Relaxed structures from a DFT study of Cr on Al's site in Ga3AlAs4 (P-43m)

They can include metastable forms and reference structures, such as a clean host or a free molecule. Learned potentials proposed many of the starting structures, and made any amorphous part.

A periodic cell (Al5As24CrGa18, atomic moments summing to 2.7 μB), relaxed in r2SCAN:
48
Lattice="-5.6712 -5.6712 5.6712 -5.6712 5.6712 5.6712 -5.6712 0 -11.3425" pbc="T T T"
As -9.928 -1.442 -7.083
As -7.104 1.405 -7.111
Ga -8.478 -2.845 -5.675
Al -5.684 -0.003 -5.696
Ga -8.497 2.84 -5.674
As -7.078 -1.416 -4.258
As -9.918 1.417 -4.266
As -4.283 1.423 -4.289
As -9.834 -4.296 -4.218
Ga -11.331 -2.872 -2.858
Ga -2.898 -0.01 -2.882
Ga -11.328 2.863 -2.873
Ga -14.155 -0.012 -2.82
Ga -8.507 -0.003 -2.846
Ga -5.673 2.828 -2.835
As -15.605 -1.381 -1.358
As -9.92 -1.428 -1.436
As -4.27 -1.419 -1.415
As -12.729 1.43 -1.437
As -7.092 1.405 -1.416
As -9.916 4.255 -1.419
Ga -8.508 -2.832 -0.002
Al -11.33 -0.004 -0.014
Al -5.682 -0.003 0.015
Ga -8.504 2.83 -0.001
As -12.74 -1.419 1.414
As -7.092 -1.428 1.432
As -1.408 -1.388 1.366
As -9.917 1.407 1.416
As -4.281 1.432 1.436
As -7.096 4.257 1.42
Ga -8.503 -0.002 2.842
Ga -2.857 -0.015 2.818
Ga -11.341 2.828 2.833
Ga -5.683 -2.87 2.853
Ga -14.114 -0.015 2.881
Ga -5.681 2.867 2.872
As -7.179 -4.29 4.217
As -9.936 -1.412 4.255
As -12.731 1.423 4.287
As -7.092 1.418 4.263
Cr -5.676 -5.555 5.675
Ga -8.535 -2.842 5.669
Al -11.331 0 5.694
Al -5.671 -0.01 5.672
Ga -8.511 2.839 5.671
As -7.087 -1.441 7.083
As -9.909 1.407 7.109

A periodic cell (Al5As24CrGa18, charge +1, net moment 2 μB), relaxed in HSE06:
48
Lattice="-5.6712 -5.6712 5.6712 -5.6712 5.6712 5.6712 -5.6712 0 -11.3425" pbc="T T T"
Ga -8.514 0.032 -8.497
As -7.088 1.43 -7.081
Ga -8.493 -2.817 -5.7
Al -5.672 0.003 -5.665
Ga -8.506 2.839 -5.644
As -9.93 -4.252 -4.261
As -7.088 -1.421 -4.255
As -9.92 1.411 -4.253
Ga -11.367 -2.819 -2.828
Ga -8.501 -0.008 -2.833
Ga -2.848 -0.023 -2.845
Ga -11.305 2.837 -2.833
Ga -5.67 2.828 -2.831
As -7.092 -4.253 -1.425
As -9.921 -1.422 -1.417
As -4.27 -1.414 -1.42
As -12.755 1.429 -1.426
As -7.089 1.413 -1.418
As -9.922 4.263 -1.409
Ga -8.507 -2.845 -0.003
Al -11.339 0.003 -0.007
Al -5.677 0.004 0.005
Cr -0.009 0.009 0.01
Ga -8.507 2.828 -0.003
As -9.922 -4.253 1.419
As -12.745 -1.416 1.417
As -7.094 -1.421 1.414
As -1.422 -1.413 1.415
As -9.923 1.412 1.414
As -4.263 1.43 1.425
As -7.092 4.263 1.406
Ga -5.649 -2.818 2.823
Ga -14.165 -0.024 2.839
Ga -8.513 -0.008 2.83
Ga -11.343 2.827 2.827
Ga -5.709 2.841 2.832
As -4.252 -1.407 4.25
As -7.093 1.41 4.25
As -7.083 -4.253 4.258
As -9.925 -1.421 4.253
Ga -8.512 2.835 5.637
Ga -8.52 -2.82 5.696
Al -11.342 0.002 5.662
Al -5.672 0.009 5.671
As -7.094 -1.404 7.091
As -9.928 1.427 7.082
Ga -8.502 0.032 8.495
As -9.937 -1.399 9.938

A periodic cell (Al5As24CrGa18, net moment 3 μB), relaxed in HSE06:
48
Lattice="-5.6712 -5.6712 5.6712 -5.6712 5.6712 5.6712 -5.6712 0 -11.3425" pbc="T T T"
As -7.075 1.413 -7.094
Ga -8.501 -2.84 -5.687
Al -5.663 0 -5.675
Ga -8.48 2.846 -5.687
As -9.929 -4.287 -4.302
As -7.091 -1.414 -4.266
As -9.927 1.449 -4.267
Ga -11.334 -2.862 -2.867
Ga -14.115 0.013 -2.893
Ga -8.515 0.009 -2.851
Ga -11.349 2.877 -2.855
Ga -5.677 -2.831 -2.842
Ga -2.844 0 -2.825
As -15.496 -1.377 -1.47
As -7.094 -4.249 -1.424
As -9.927 -1.423 -1.434
As -4.272 -1.413 -1.415
As -12.743 1.43 -1.435
As -7.09 1.414 -1.42
As -9.916 4.262 -1.42
Ga -8.509 -2.83 -0.002
Al -11.335 0.006 -0.013
Al -5.681 0.003 0.011
Ga -8.506 2.835 -0.002
As -9.924 -4.25 1.42
As -12.742 -1.411 1.412
As -7.089 -1.425 1.433
As -9.923 1.415 1.418
As -4.274 1.428 1.43
As -7.098 4.264 1.42
As -1.514 -1.368 1.468
Ga -11.339 -2.83 2.839
Ga -14.173 -0.003 2.821
Ga -8.501 0.009 2.849
Ga -5.664 2.875 2.849
Ga -5.683 -2.863 2.866
Ga -2.899 0.016 2.89
As -7.095 -4.284 4.306
As -9.929 -1.409 4.265
As -4.286 -1.422 4.28
As -7.087 1.45 4.263
Ga -8.519 -2.835 5.682
Al -11.354 0.006 5.674
Al -5.673 0.02 5.67
Ga -8.53 2.849 5.684
Cr -5.671 5.556 5.665
As -7.058 -1.423 7.06
As -9.938 1.416 7.096

A periodic cell (Al5As24CrGa18, charge -1, net moment 4 μB), relaxed in HSE06:
48
Lattice="-5.6712 -5.6712 5.6712 -5.6712 5.6712 5.6712 -5.6712 0 -11.3425" pbc="T T T"
As -7.137 -1.373 -9.873
As -7.106 1.417 -7.101
Al -5.691 0.004 -5.7
Ga -8.514 2.87 -5.709
Ga -8.519 -2.874 -5.639
As -7.09 -1.409 -4.264
As -9.939 1.452 -4.268
As -9.869 -4.303 -4.192
Ga -14.123 -0.028 -2.879
Ga -8.524 0.015 -2.858
Ga -2.883 0.014 -2.89
Ga -11.31 -2.869 -2.848
Ga -5.676 -2.824 -2.831
Ga -11.376 2.866 -2.839
As -7.056 -4.239 -1.374
As -9.934 -1.399 -1.418
As -4.256 -1.409 -1.424
As -12.754 1.411 -1.417
As -7.092 1.418 -1.432
As -9.919 4.254 -1.412
Ga -8.509 -2.811 -0.001
Al -11.344 0.01 0.01
Al -5.672 0.009 -0.01
Ga -8.507 2.832 -0.002
As -9.961 -4.24 1.372
As -12.759 -1.41 1.422
As -7.081 -1.4 1.416
As -9.923 1.419 1.43
As -4.26 1.412 1.414
As -7.096 4.254 1.412
Ga -5.704 -2.869 2.844
Ga -11.34 -2.823 2.829
Ga -5.638 2.867 2.836
Ga -14.132 0.013 2.887
Ga -8.491 0.015 2.855
Ga -2.892 -0.029 2.876
As -7.146 -4.301 4.19
As -4.289 -1.453 4.288
As -9.927 -1.407 4.263
As -7.076 1.452 4.266
Ga -8.497 -2.872 5.633
Cr -5.673 -5.665 5.671
Al -11.327 0.005 5.698
Al -5.673 0.003 5.671
Ga -8.5 2.871 5.705
As -7.056 -1.454 7.052
As -9.908 1.417 7.098
As -9.878 -1.371 9.873

A periodic cell (Al5As24CrGa18, charge -2, net moment 5 μB), relaxed in HSE06:
48
Lattice="-5.6712 -5.6712 5.6712 -5.6712 5.6712 5.6712 -5.6712 0 -11.3425" pbc="T T T"
As -7.072 1.388 -7.125
Al -5.658 0.008 -5.704
Ga -8.508 2.82 -5.738
Ga -8.517 -2.836 -5.627
As -7.065 -1.38 -4.258
As -9.934 1.434 -4.26
As -9.906 -4.231 -4.232
As -12.766 4.223 -4.245
Ga -11.301 -2.836 -2.846
Ga -5.67 -2.81 -2.821
Ga -14.187 -0.069 -2.82
Ga -8.518 0.017 -2.846
Ga -2.828 0.051 -2.837
Ga -11.408 2.818 -2.828
As -7.075 -4.237 -1.387
As -9.939 -1.375 -1.395
As -4.225 -1.419 -1.417
As -12.787 1.387 -1.385
As -7.085 1.432 -1.43
As -9.924 4.245 -1.44
Ga -8.508 -2.799 -0.001
Al -11.363 0.01 0.032
Al -5.653 0.01 -0.033
Ga -8.509 2.851 -0.003
As -9.94 -4.237 1.387
As -12.79 -1.42 1.415
As -7.077 -1.373 1.393
As -9.93 1.433 1.428
As -4.229 1.388 1.384
As -7.093 4.243 1.437
Ga -11.347 -2.81 2.819
Ga -5.712 -2.835 2.842
Ga -2.829 -0.07 2.817
Ga -8.499 0.017 2.844
Ga -14.186 0.051 2.833
Ga -5.607 2.819 2.826
As -7.106 -4.232 4.228
As -4.252 4.227 4.246
As -9.951 -1.381 4.257
As -4.271 -1.427 4.271
As -7.081 1.434 4.257
Ga -8.497 -2.837 5.622
Cr -5.674 -5.66 5.673
Al -11.36 0.007 5.704
Al -5.673 -0.005 5.671
Ga -8.509 2.819 5.733
As -7.073 -1.427 7.069
As -9.943 1.388 7.121

A periodic cell (Al5As24CrGa18, charge +3), relaxed in HSE06:
48
Lattice="-5.6712 -5.6712 5.6712 -5.6712 5.6712 5.6712 -5.6712 0 -11.3425" pbc="T T T"
As -6.981 -1.316 -10.018
Ga -8.521 0.076 -8.486
As -9.905 -1.409 -7.104
As -7.093 1.439 -7.066
Ga -8.479 -2.815 -5.724
Al -5.687 -0.001 -5.638
Ga -8.494 2.832 -5.596
As -10.001 -4.311 -4.324
As -9.921 1.397 -4.26
As -7.1 -1.44 -4.242
Ga -2.875 -0.052 -2.854
Ga -11.399 -2.814 -2.823
Ga -8.492 -0.014 -2.823
Ga -11.242 2.824 -2.813
Ga -5.679 2.819 -2.831
As -7.095 -4.251 -1.437
As -9.906 -1.448 -1.436
As -4.287 -1.401 -1.404
As -12.746 1.437 -1.438
As -7.09 1.412 -1.415
As -9.924 4.287 -1.393
Ga -8.508 -2.862 -0.001
Al -11.312 -0.002 -0.033
Al -5.706 -0.004 0.028
Ga -8.505 2.816 -0.001
As -9.921 -4.25 1.431
As -12.728 -1.398 1.401
As -7.109 -1.448 1.436
As -9.923 1.411 1.411
As -4.277 1.436 1.434
As -7.09 4.291 1.393
Ga -5.617 -2.814 2.818
Ga -14.144 -0.051 2.849
Ga -8.525 -0.015 2.822
Ga -11.339 2.817 2.824
Ga -5.769 2.826 2.807
As -9.917 -1.44 4.241
As -7.015 -4.317 4.33
As -7.09 1.397 4.255
As -4.377 4.368 4.356
Al -11.328 0.002 5.636
Ga -8.52 2.827 5.59
Cr -5.678 -5.645 5.679
Ga -8.537 -2.816 5.72
Al -5.668 -0.001 5.667
As -7.106 -1.403 7.096
As -9.922 1.435 7.072
Ga -8.487 0.073 8.477

A periodic cell (Al5As24CrGa18, charge +3), relaxed in HSE06:
48
Lattice="-5.6712 -5.6712 5.6712 -5.6712 5.6712 5.6712 -5.6712 0 -11.3425" pbc="T T T"
As -7.084 -1.415 -9.925
As -9.918 -1.402 -7.085
As -7.101 1.434 -7.087
Cr -11.345 -5.665 -5.662
Ga -8.486 -2.823 -5.709
Al -5.678 0.007 -5.675
Ga -8.509 2.827 -5.644
As -9.926 -4.232 -4.256
As -9.931 1.404 -4.262
As -7.088 -1.418 -4.246
Ga -11.379 -2.829 -2.839
Ga -14.163 0.012 -2.843
Ga -8.51 -0.011 -2.849
Ga -2.832 0.004 -2.842
Ga -11.296 2.819 -2.83
Ga -5.681 2.838 -2.838
As -7.082 -4.241 -1.424
As -9.929 -1.429 -1.425
As -4.251 -1.405 -1.414
As -12.75 1.429 -1.426
As -7.108 1.412 -1.414
As -9.924 4.279 -1.412
Ga -8.502 -2.841 -0.014
Al -11.336 -0.007 -0.004
Al -5.679 -0.009 -0.004
Ga -8.505 2.835 -0.002
As -9.934 -4.241 1.432
As -12.766 -1.406 1.417
As -7.099 -1.431 1.435
As -9.918 1.414 1.416
As -4.269 1.429 1.425
As -7.097 4.278 1.41
Ga -5.626 -2.825 2.834
Ga -14.171 0.003 2.835
Ga -8.511 -0.01 2.833
Ga -2.847 0.013 2.84
Ga -11.332 2.835 2.822
Ga -5.715 2.828 2.825
As -7.08 -4.235 4.26
As -9.93 -1.421 4.261
As -7.088 1.403 4.257
As -4.272 4.268 4.26
Ga -8.51 2.818 5.636
Ga -8.522 -2.831 5.695
Al -11.336 0.007 5.668
Al -5.675 -0.009 5.669
As -7.097 -1.407 7.085
As -9.917 1.429 7.09

A periodic cell (Al5As24CrGa18, charge +3, net moment 2 μB), relaxed in HSE06 with forces of up to 0.11 eV/Å left:
48
Lattice="-5.6712 -5.6712 5.6712 -5.6712 5.6712 5.6712 -5.6712 0 -11.3425" pbc="T T T"
As -7.097 1.445 -7.082
Ga -8.5 -2.826 -5.717
Al -5.681 0.002 -5.673
Ga -8.516 2.84 -5.65
As -9.925 -4.251 -4.258
As -9.921 1.416 -4.251
As -7.097 -1.422 -4.247
As -4.26 1.416 -4.243
Ga -8.506 -0.007 -2.852
Ga -11.37 -2.83 -2.841
Ga -2.835 -0.025 -2.839
Ga -11.305 2.836 -2.844
Ga -5.664 2.828 -2.839
As -7.095 -4.258 -1.418
As -9.921 -1.427 -1.419
As -4.277 -1.414 -1.417
As -12.754 1.439 -1.433
As -7.097 1.41 -1.405
As -9.93 4.265 -1.403
Ga -8.495 -2.85 -0.006
Al -11.34 -0.006 -0.02
Al -5.668 -0.001 0.015
Ga -8.505 2.827 -0.006
As -12.749 -1.414 1.426
As -7.102 -1.426 1.426
As -1.418 -1.403 1.408
As -9.934 1.408 1.421
As -4.263 1.446 1.431
As -7.101 4.262 1.406
Ga -5.629 -2.828 2.83
Ga -14.172 -0.025 2.83
Ga -8.499 -0.009 2.834
Ga -2.84 0.021 2.841
Ga -11.344 2.825 2.82
Ga -5.705 2.841 2.841
As -7.097 1.415 4.25
As -7.083 -4.253 4.253
As -9.921 -1.426 4.259
As -4.251 -1.39 4.251
Ga -8.504 2.833 5.636
Cr -5.682 -5.65 5.683
Ga -8.504 -2.832 5.7
Al -11.331 -0.006 5.663
Al -5.675 0.011 5.671
As -7.092 -1.396 7.091
As -9.919 1.436 7.081
Ga -8.503 0.016 8.497
As -9.943 -1.384 9.943

A periodic cell (Al5As24CrGa18, charge +1, net moment 2 μB), relaxed in DD-RSH-CAM with forces of up to 0.12 eV/Å left:
48
Lattice="-5.6712 -5.6712 5.6712 -5.6712 5.6712 5.6712 -5.6712 0 -11.3425" pbc="T T T"
Ga -8.517 0.03 -8.493
As -7.083 1.424 -7.079
Cr -11.355 -5.654 -5.656
Ga -8.486 -2.812 -5.702
Al -5.671 0.001 -5.666
Ga -8.504 2.837 -5.648
As -7.083 -1.415 -4.255
As -9.921 1.408 -4.256
As -4.257 1.419 -4.257
As -9.909 -4.234 -4.241
Ga -2.855 -0.025 -2.852
Ga -11.368 -2.814 -2.823
Ga -8.501 -0.007 -2.833
Ga -11.304 2.832 -2.829
Ga -5.671 2.828 -2.831
As -9.921 -1.416 -1.412
As -4.273 -1.413 -1.419
As -12.755 1.421 -1.423
As -7.086 1.41 -1.415
As -9.923 4.264 -1.406
Ga -8.507 -2.844 -0.003
Al -11.34 0.003 -0.006
Al -5.676 0.004 0.003
Ga -8.506 2.828 -0.003
As -12.742 -1.416 1.412
As -7.094 -1.415 1.408
As -1.436 -1.43 1.428
As -9.926 1.41 1.411
As -4.263 1.424 1.42
As -7.089 4.264 1.404
Ga -5.648 -2.813 2.817
Ga -14.157 -0.027 2.846
Ga -8.514 -0.007 2.83
Ga -11.342 2.827 2.826
Ga -5.705 2.837 2.829
As -7.1 -4.238 4.238
As -9.93 -1.416 4.254
As -4.257 -1.405 4.254
As -12.758 1.418 4.252
As -7.09 1.408 4.251
Ga -8.518 2.829 5.636
Ga -8.524 -2.816 5.695
Al -11.343 0 5.663
Al -5.672 0.01 5.671
As -7.088 -1.402 7.085
As -9.933 1.42 7.081
Ga -8.501 0.025 8.493
As -9.931 -1.406 9.931

A periodic cell (Al5As24CrGa18, net moment 3 μB), relaxed in DD-RSH-CAM:
48
Lattice="-5.6712 -5.6712 5.6712 -5.6712 5.6712 5.6712 -5.6712 0 -11.3425" pbc="T T T"
As -7.069 1.41 -7.091
Ga -8.501 -2.839 -5.684
Al -5.661 -0.001 -5.674
Ga -8.476 2.844 -5.687
As -9.931 -4.281 -4.297
As -12.722 -1.424 -4.29
As -7.087 -1.41 -4.268
As -9.928 1.448 -4.268
As -4.256 1.42 -4.255
Ga -11.331 -2.857 -2.861
Ga -14.104 0.018 -2.905
Ga -8.515 0.009 -2.851
Ga -5.676 -2.832 -2.842
Ga -2.844 0.003 -2.826
Ga -11.348 2.874 -2.85
As -15.479 -1.387 -1.492
As -7.09 -4.25 -1.42
As -9.928 -1.417 -1.428
As -4.274 -1.409 -1.415
As -12.739 1.427 -1.429
As -7.088 1.412 -1.418
As -9.916 4.264 -1.418
Ga -8.509 -2.83 -0.002
Al -11.334 0.006 -0.01
Al -5.682 0.002 0.008
Ga -8.506 2.835 -0.002
As -12.741 -1.408 1.412
As -7.088 -1.42 1.428
As -9.925 1.413 1.416
As -4.278 1.425 1.423
As -7.097 4.267 1.418
As -1.53 -1.376 1.489
Ga -11.339 -2.83 2.839
Ga -14.173 0.001 2.823
Ga -8.501 0.009 2.849
Ga -5.665 2.871 2.844
Ga -5.685 -2.859 2.861
Ga -2.911 0.02 2.902
As -7.095 -4.278 4.302
As -9.933 -1.405 4.266
As -4.293 -1.423 4.287
As -7.086 1.449 4.265
Ga -8.522 -2.834 5.68
Al -11.356 0.005 5.675
Al -5.673 0.025 5.671
Ga -8.533 2.848 5.684
Cr -5.671 5.539 5.664
As -9.943 1.413 7.092

A periodic cell (Al5As24CrGa18, charge -1, net moment 4 μB), relaxed in DD-RSH-CAM:
48
Lattice="-5.6712 -5.6712 5.6712 -5.6712 5.6712 5.6712 -5.6712 0 -11.3425" pbc="T T T"
As -7.151 -1.393 -9.86
As -7.101 1.412 -7.101
Al -5.689 0.002 -5.703
Ga -8.508 2.863 -5.709
Ga -8.511 -2.866 -5.638
As -7.082 -1.402 -4.265
As -9.94 1.45 -4.27
As -9.854 -4.283 -4.177
Ga -14.117 -0.029 -2.884
Ga -8.524 0.015 -2.858
Ga -2.89 0.015 -2.897
Ga -11.308 -2.86 -2.84
Ga -5.675 -2.824 -2.832
Ga -11.377 2.858 -2.832
As -7.05 -4.239 -1.367
As -9.935 -1.391 -1.411
As -4.258 -1.409 -1.424
As -12.752 1.405 -1.409
As -7.09 1.415 -1.43
As -9.92 4.254 -1.411
Ga -8.509 -2.809 -0.002
Al -11.344 0.009 0.015
Al -5.671 0.009 -0.015
Ga -8.508 2.83 -0.002
As -9.967 -4.239 1.365
As -12.758 -1.41 1.422
As -7.081 -1.391 1.408
As -9.924 1.416 1.428
As -4.262 1.406 1.407
As -7.096 4.254 1.41
Ga -5.706 -2.86 2.836
Ga -11.341 -2.824 2.83
Ga -5.637 2.859 2.83
Ga -14.126 0.014 2.894
Ga -8.492 0.015 2.856
Ga -2.898 -0.03 2.881
As -7.161 -4.281 4.174
As -4.295 -1.452 4.294
As -9.934 -1.401 4.263
As -7.075 1.45 4.267
Ga -8.504 -2.865 5.632
Cr -5.674 -5.663 5.671
Al -11.329 0.003 5.702
Al -5.673 0.006 5.671
Ga -8.507 2.863 5.705
As -7.05 -1.453 7.046
As -9.914 1.412 7.098
As -9.864 -1.39 9.859

A periodic cell (Al5As24CrGa18, charge -2, net moment 5 μB), relaxed in DD-RSH-CAM:
48
Lattice="-5.6712 -5.6712 5.6712 -5.6712 5.6712 5.6712 -5.6712 0 -11.3425" pbc="T T T"
As -7.069 1.385 -7.124
Al -5.656 0.007 -5.708
Ga -8.505 2.816 -5.739
Ga -8.513 -2.83 -5.626
As -7.059 -1.375 -4.261
As -9.936 1.433 -4.261
As -9.897 -4.22 -4.222
As -12.774 4.213 -4.237
Ga -11.3 -2.83 -2.841
Ga -5.671 -2.811 -2.822
Ga -14.183 -0.071 -2.823
Ga -8.519 0.015 -2.847
Ga -2.832 0.053 -2.841
Ga -11.409 2.813 -2.824
As -7.071 -4.24 -1.382
As -9.941 -1.369 -1.388
As -4.226 -1.419 -1.417
As -12.785 1.382 -1.38
As -7.084 1.429 -1.429
As -9.924 4.245 -1.44
Ga -8.508 -2.8 -0.001
Al -11.365 0.009 0.037
Al -5.652 0.01 -0.038
Ga -8.509 2.849 -0.003
As -9.945 -4.24 1.382
As -12.789 -1.42 1.415
As -7.075 -1.368 1.386
As -9.931 1.43 1.426
As -4.23 1.384 1.378
As -7.093 4.243 1.437
Ga -11.346 -2.811 2.82
Ga -5.713 -2.829 2.836
Ga -2.833 -0.071 2.82
Ga -8.498 0.015 2.844
Ga -14.182 0.053 2.837
Ga -5.606 2.815 2.823
As -7.114 -4.221 4.218
As -4.245 4.219 4.238
As -9.957 -1.377 4.259
As -4.275 -1.424 4.275
As -7.08 1.433 4.259
Ga -8.501 -2.832 5.62
Cr -5.675 -5.658 5.674
Al -11.361 0.005 5.707
Al -5.673 -0.002 5.671
Ga -8.512 2.815 5.733
As -7.069 -1.425 7.065
As -9.946 1.384 7.121

A periodic cell (Al5As24CrGa18, charge +3), relaxed in DD-RSH-CAM with forces of up to 0.11 eV/Å left:
48
Lattice="-5.6712 -5.6712 5.6712 -5.6712 5.6712 5.6712 -5.6712 0 -11.3425" pbc="T T T"
Ga -8.514 0.075 -8.487
As -9.905 -1.399 -7.104
As -7.095 1.44 -7.061
Ga -8.481 -2.813 -5.729
Al -5.691 -0.001 -5.639
Ga -8.502 2.838 -5.596
As -9.973 -4.308 -4.297
As -9.922 1.392 -4.259
As -12.661 4.341 -4.342
As -7.102 -1.438 -4.243
As -4.255 1.42 -4.247
Ga -2.885 -0.066 -2.863
Ga -11.403 -2.813 -2.823
Ga -8.49 -0.014 -2.82
Ga -11.24 2.827 -2.814
Ga -5.679 2.819 -2.83
As -9.908 -1.446 -1.435
As -4.296 -1.402 -1.399
As -12.747 1.434 -1.439
As -7.085 1.41 -1.409
As -9.929 4.287 -1.384
Ga -8.507 -2.861 -0.002
Al -11.313 0 -0.037
Al -5.703 -0.002 0.032
Ga -8.505 2.817 -0.001
As -12.721 -1.399 1.395
As -7.106 -1.446 1.434
As -9.926 1.409 1.407
As -4.274 1.434 1.435
As -7.083 4.29 1.387
Ga -5.612 -2.81 2.817
Ga -8.527 -0.016 2.818
Ga -11.339 2.817 2.823
Ga -5.768 2.829 2.811
Ga -14.133 -0.067 2.859
As -9.916 -1.438 4.241
As -12.762 1.419 4.241
As -7.038 -4.315 4.299
As -7.089 1.392 4.253
As -4.375 4.362 4.355
Al -11.323 0.001 5.636
Ga -8.514 2.831 5.587
Cr -5.682 -5.627 5.683
Ga -8.533 -2.816 5.722
Al -5.67 -0.001 5.668
As -7.107 -1.396 7.097
As -9.921 1.436 7.068
Ga -8.495 0.071 8.479

A periodic cell (Al5As24CrGa18, charge +3, net moment 2 μB), relaxed in DD-RSH-CAM:
48
Lattice="-5.6712 -5.6712 5.6712 -5.6712 5.6712 5.6712 -5.6712 0 -11.3425" pbc="T T T"
As -7.089 1.434 -7.081
Ga -8.491 -2.822 -5.723
Al -5.675 -0.002 -5.684
Ga -8.518 2.837 -5.668
Cr -11.359 -5.627 -5.645
As -7.088 -1.414 -4.254
As -9.926 1.419 -4.261
As -4.267 1.412 -4.253
As -9.885 -4.212 -4.222
Ga -8.509 -0.006 -2.86
Ga -11.373 -2.821 -2.838
Ga -2.841 -0.029 -2.847
Ga -11.31 2.828 -2.839
As -7.09 -4.258 -1.406
As -9.928 -1.412 -1.409
As -4.273 -1.418 -1.416
As -12.752 1.421 -1.426
As -7.097 1.403 -1.406
As -9.93 4.258 -1.404
Ga -8.499 -2.843 -0.008
Al -11.344 -0.005 -0.007
Al -5.66 -0.003 0.001
Ga -8.503 2.825 -0.006
As -12.755 -1.42 1.421
As -7.097 -1.415 1.418
As -1.439 -1.429 1.429
As -9.935 1.407 1.423
As -4.264 1.431 1.42
As -7.095 4.257 1.412
Ga -11.332 -2.841 2.83
Ga -5.626 -2.824 2.823
Ga -14.164 -0.029 2.841
Ga -8.495 -0.007 2.839
Ga -2.841 0.017 2.841
Ga -11.345 2.824 2.824
Ga -5.687 2.837 2.84
As -7.112 -4.222 4.22
As -9.932 -1.415 4.264
As -4.258 -1.385 4.256
As -7.087 1.418 4.253
Ga -8.508 2.823 5.642
Ga -8.508 -2.828 5.698
Al -11.341 -0.008 5.671
Al -5.675 0.008 5.672
As -7.087 -1.391 7.083
As -9.927 1.421 7.08
Ga -8.505 0.003 8.498
As -9.942 -1.385 9.939
